First-principles data

Compound & Space group & Case & Method & Remark & Result \\
\hline
Ne–Y pair (neutral atoms, isolated) & - & lowest electronic state obtained, classical binary collision, repulsive part of the potential only, energy in the centre-of-mass frame & scalar-relativistic PBE0 & not checked against measurements & momentum-transfer cross section at 100 eV 3.11 Å²; momentum-transfer cross section at 300 eV 1.78 Å²; momentum-transfer cross section at 1000 eV 0.891 Å²; momentum-transfer cross section at 3000 eV 0.402 Å² \\
SiO2(101) surface (α-cristobalite) bearing 4.9 OH/nm² as single silanols & - & reaction Hf-O-H* + Hf(NMe2)4 → Hf-O-Hf(NMe2)3* + HNMe2 (next cycle's ligand exchange; following O-H* + HfCl4 → O-HfCl3* + HCl and then O-HfCl3* + H2O → O-HfCl2(OH)* + HCl and then O-HfCl2(OH)* + H2O → O-HfCl(OH)2* + HCl and then O-HfCl(OH)2* + H2O → O-Hf(OH)3* + HCl; the grafted Hf is bonded to one O and one OH of the surface), 1.63 nm² slab cell & r2SCAN+rVV10 & other bonds change too & ZPE correction to the activation barrier, relative to the adsorbed state -0.10 eV; ZPE correction to the transition state energy, referenced to the separated reactants -0.04 eV; difference in zero-point energy between the separated products and the separated reactants (products minus reactants) 0.02 eV \\
hydroxylated (-111) face of monoclinic-phase ZrO2 bearing 4.5 bridging OH groups per square nanometer & - & adsorbed product of the step OH* + MeSO3H → O3SMe* + H2O, coverage 0.75 × 10¹⁴ cm⁻² & r2SCAN on r2SCAN+rVV10 geometries & the product may have lower forms & ΔE_vac (adsorbate-covered minus adsorbate-free surface) -0.41 eV \\
Mo2RuB2 & Pnnm & r2SCAN structure, axes c < a < b & PBEsol + Boltzmann transport with a constant relaxation time & the same calculation in r2SCAN missed its lab check on Hall coefficients for a constant mean free path; the mean Hall coefficient's sign depends on the scattering that is assumed; so anisotropic that a polycrystal's value can lie far from the mean & ordinary Hall coefficient for B ∥ a and ωcτ ≪ 1 at 295 K (RH < 0 for electrons) -2.48 ×10⁻¹⁰ m³/C; ordinary Hall effect (OHE) coefficient in a weak b-axis magnetic field at 295 K (negative for electrons) 1.05 ×10⁻¹⁰ m³/C; ordinary Hall coefficient R0 in the low-field limit (T = 295 K, H ∥ c, negative for electrons) 0.579 ×10⁻¹⁰ m³/C; orientationally averaged weak-field ordinary Hall coefficient at 295 K -0.283 ×10⁻¹⁰ m³/C \\
amorphous In-Ga-Zn oxide (In:Ga:Zn = 2:3:1) & - & - & r²SCAN & a learned potential made the glass & mean Bader charge on In 1.96 e; mean Bader charge on Ga 1.95 e; mean Bader charge on Zn 1.32 e; mean Bader charge on O -1.31 e \\
3C-silicon carbide & - & substitutional Gd impurity at the C site, charge state +3, off-center Gd, free-carrier scattering neglected, defect concentration 1×10²⁰ cm⁻³ & PBEsol (partly with r2SCAN force constants) + T-matrix and Boltzmann transport & the same calculation in r2SCAN missed its lab check on dopants that give free carriers; from a small supercell, whose images affect the defect strongly & average phonon-defect relaxation rate 1/τ at 2 THz, mass mismatch only 3.1 ns⁻¹; average phonon-defect relaxation rate 1/τ at 3 THz, mass mismatch only 36 ns⁻¹; average phonon-defect relaxation rate 1/τ at 4 THz, mass mismatch only 490 ns⁻¹; average phonon-defect relaxation rate 1/τ at 6 THz, mass mismatch only 140 ns⁻¹; average phonon-defect relaxation rate 1/τ at 8 THz, mass mismatch only 69 ns⁻¹; average phonon-defect relaxation rate 1/τ at 12 THz, mass mismatch only 92 ns⁻¹ \\
interstitial O in a stack of amorphous ZrO2 between Pt(111) electrodes & - & 0.9 Å from the electrode's outer plane at interface 2, 9.9×10¹³ per cm² & GGA-PBEsol & one site in one model; not checked against measurements & defect formation energy at the electrode Fermi level, referenced to O2 molecules -1.37 eV \\
reaction Ru(tmm)(CO)3(g) + 3 O2(g) → Ru(s) + 2 CO2(g) + 5 CO(g) + 3 H2(g) & - & tmm: trimethylenemethane & rev-vdW-DF2 & this method missed its lab check, putting depositions too far uphill & electronic contribution to the reaction energy -7.10 eV; ΔG_rxn (200 °C, each gas at 1 bar) -11.72 eV; ΔG_rxn (300 °C, each gas at 1 bar) -12.54 eV; ΔG_rxn (400 °C, each gas at 1 bar) -13.35 eV \\
β-Nb2N & P-31m & - & rev-vdW-DF2 & - & minimum Nb-Nb distance 3.037 Å; minimum N-N distance 3.059 Å; nearest N–Nb separation 2.156 Å \\
gas-phase DEA reaction SiOBr2 + e⁻ → SiOBr + Br⁻ & - & - & B2GP-PLYP-D3(BJ)//ωB97X-D3(BJ) & not checked against measurements & thermochemical onset at 0 K 0.27 eV \\
amorphous 1:1:2 indium-gallium-zinc oxide & - & O atom (bonded to 2 In and 2 Zn; 3.28 Å from the defect) at an O vacancy (charge 0; the missing O was bonded to 1 Ga and 2 Zn; nearest metals Ga at 1.5 Å, Zn at 1.6 Å, Zn at 2.0 Å, Zn at 3.5 Å and Zn at 3.6 Å) & HSE06 on r2SCAN geometries & such values missed their lab check; a learned potential made the glass; the sign means little, as η is near 1 & C_Q (e²qQ/h) of ¹⁷O -2.20 MHz \\
rhodium metal & Fm-3m, no. 225 & vacancy-assisted Li migration, occupying the Rh lattice site, associated with a missing Rh atom & r²SCAN & this method missed its lab check on differences between solutes & activation energy of diffusion with equilibrium vacancies 3.48 eV; diffusion activation energy at constant vacancy concentration 1.63 eV \\
Ga3Hf2 & Fdd2, no. 43 & at the r2SCAN equilibrium geometry, lattice constants ordered c < a < b & r2SCAN+SOC + Boltzmann transport with a constant mean free path & the same calculation in r2SCAN missed its lab check & apparent carrier concentration from the magnitude of the mean Hall coefficient at 295 K 1.53 ×10²² cm⁻³; 295 K Hall mobility per nm of MFP 2.16 cm²/Vs \\
Ar–Ga pair (neutral atoms, isolated) & - & lowest state found, head-on (180° c.m. scattering), c.m. energies & scalar-relativistic ωB97M-V & not checked against measurements & minimum internuclear distance at a collision energy of 1000 eV 0.513 Å; minimum internuclear distance at a collision energy of 3000 eV 0.3409 Å \\
thermal ALD of Mo on Mo(321) from Mo(N(CH3)2)4, then O2, then H2 & - & doses: 10 Pa for 2 s then 100 Pa for 10 s then 100 Pa for 10 s, with 5 s purges & a mean-field microkinetic model on optB88-vdW//rev-vdW-DF2 (worse than guessing on published processes) & this model missed its lab check; every site acts as a step edge in the model; the model has no sink for the precursor's carbon, so any that stays limits growth; no sign that the precursor is stable; saturation is unsure, as dense layers rebuild the surface & high-temperature end of the ALD window for a scan from 50 to 400 °C 400 °C \\
zinc-blende-type AlN alloyed with Ca and Zr at cation fractions of 25% and 25%, respectively & - & σ = 0, single SQS configuration, Al24Ca12Zr12N48 & GGA-PBEsol & not checked against measurements & lattice parameter a 4.726 Å \\
amorphous Al2O3 film with W(110) top and bottom electrodes and 6.2 × 10¹⁴ cm⁻² of extra oxygen & - & O atom (bonded to 4 Al at 1.77 to 2.22 Å; 5.4 Å into the amorphous Al2O3 from the electrode's outer plane) in a stack & PBEsol ΔSCF on r2SCAN geometries & atoms' shifts narrowly missed their lab check; one small model of the interface; the stack has a lower, rebuilt form; the oxide's binding energies are probably too high & Fermi-level-referenced O 1s binding energy (calibrated with one measured line) 532.01 eV \\
gaseous Fe(dmbd)⁻ & - & sextet, anion of: (2,3-dimethylbutadiene)iron & r2SCAN-D4//ωB97X-D3(BJ) & the quartet is spin-contaminated, so the true gap may differ much; a ground state's spin is unsure; the ion may have a lower form & electronic energy gap (quartet minus sextet) 0.06 eV \\
hydrogen interstitial (H_i) in a-In-Ga-Zn-O with In:Ga:Zn = 5:1:6 & - & structure 1, 162 atoms per cell, EF = EC, μ = ½E(H2) & HSE06 & a learned potential made the glass; not checked against measurements; the trap may ionise in a larger cell; includes a lasting rearrangement of the glass & formation energy at the energetically preferred site for a hydroxyl beside a pair of trapped electrons, net charge -1 0.49 eV \\
the gas-phase dissociation MeSH → CH3 + SH & - & parent molecule: methanethiol & PBE0-D3(BJ)//ωB97X-D3(BJ) & not checked against measurements & 0 K bond dissociation energy 3.11 eV \\
the reaction SiCl4* → SiCl3* + Cl* on Co/Si-terminated CoSi2(110) & - & - & harmonic transition-state theory on optB88-vdW//rev-vdW-DF2 & the same calculation in rev-vdW-DF2 missed its lab check on barriers; the saddle is mainly another motion than the bond's breaking & log10 of the forward rate coefficient in s⁻¹ at 200 °C 6.8; log10 of the forward rate coefficient in s⁻¹ at 300 °C 7.8; log10 of the forward rate coefficient in s⁻¹ at 400 °C 8.4; log10 of the reverse reaction rate per site in s⁻¹ at unit coverages and 300 °C 0.1; log10 of the reactive sticking probability at 300 °C -3.6 \\
interfacial Mo in the Ru(0001)/N-TiN(111) coincidence interface (N-terminated TiN) & - & solute coverage 1 atom per 1.01 nm², 16:13 coincidence cell, 13.9° rotation, TiN strained 0.3% and 0.3% & GGA-PBEsol & not checked against measurements; an idealized interface, with no sites tried inside the TiN & solute binding energy at the most stable site relative to a substitutional site in bulk Ru, negative if bound -1.15 eV \\
the gas-phase dissociation SnF(OH)2⁻ → Sn(OH)2⁻ + F & - & - & ωB97M-V//ωB97X-D3(BJ) & not checked against measurements & dissociation energy D_0 5.71 eV \\
tantalum disilicide & P6222, no. 180 & randomly placed Ta vacancies, 3.2 defects per 100 lattice sites, i.e. 10% of the Ta sublattice & r2SCAN on PBEsol geometries & - & estimated relative weight of Ta states in the Fermi-level PDOS 79 %; estimated relative weight of Si states in the Fermi-level PDOS 21 % \\